Calculated properties

trigonal Am2O6Pu [P-3m1, No. 164] was studied in r2SCAN+U, where its 5f orbital population per Am atom (occupied states) equals 5.9, its americium 5f band centre (filled states only, Fermi level at zero) equals -1.40 eV, its 2p orbital population per O atom (occupied states) equals 4.7 and its oxygen 2p band centre (filled states only, Fermi level at zero) equals -3.39 eV.

Within DFT-r2SCAN, tetragonal C4Nb4Ta [I4/m, No. 87] is found to have an interband ε2 at 3 eV of 16 and an interband ε2 at 5 eV of 11.